DFT results

WC predicts that orthorhombic CrVO4 (Cmcm) (remark: doubtful: it includes the strain energy of another functional's geometry) has a formation energy per atom of -2.18 eV atom⁻¹. PBE gives a sheet of InSe (remark: doubtful: it includes the strain energy of another functional's geometry) a formation energy per atom of -0.49 eV atom⁻¹. LDA gives luzonite-type In3GaAs4 (P-43m) a formation energy per atom of -0.23 eV atom⁻¹. PET-OMat-S (machine-learned potential) predicts that VPBr (P6_3mc) (remark: doubtful: it includes the strain energy of another functional's geometry) has a formation energy per atom of -0.40 eV atom⁻¹. PET-OMat-S (machine-learned potential) predicts that Fe2InSb (P2_1) has a formation energy per atom of 0.26 eV atom⁻¹. r2SCAN+SOC predicts that Zr3WTiC5 (R3m) (remark: doubtful: it includes the strain energy of another functional's geometry) has a formation energy per atom of -0.81 eV atom⁻¹. PBEsol predicts that TiMoIr3Co3 (Pm) (remark: doubtful: it includes the strain energy of another functional's geometry) has a formation energy per atom of -0.37 eV atom⁻¹. PBEsol predicts that Nb2Se3 (P2_1/m) (remark: doubtful: it includes the strain energy of another functional's geometry) has a formation energy per atom of -0.91 eV atom⁻¹. PET-MAD-S 1.6 (machine-learned potential) predicts that CsScCl3 (Pm-3m) has a formation energy per atom of -2.24 eV atom⁻¹. PBE+D3(BJ) gives MoPBr (P6_3mc) a formation energy per atom of -0.31 eV atom⁻¹. PBEsol gives TlGaTe2 (I4/mcm) a formation energy per atom of -0.33 eV atom⁻¹. r²SCAN predicts that Au4CuAgSn6 (P3m1) has a formation energy per atom of -0.08 eV atom⁻¹. LDA gives Cd2SiGeAs4 (I-4) a formation energy per atom of -0.08 eV atom⁻¹. LDA gives orthorhombic yttrium orthochromite (remark: not the ground state; doubtful: it includes the strain energy of another functional's geometry) a formation energy per atom of -3.16 eV atom⁻¹. LDA gives HfTaC2 (P4/mmm) (remark: doubtful: it includes the strain energy of another functional's geometry) a formation energy per atom of -0.87 eV atom⁻¹. WC predicts that Li4TaBiNb2O12 (R3) (remark: doubtful: it includes the strain energy of another functional's geometry) has a formation energy per atom of -2.30 eV atom⁻¹.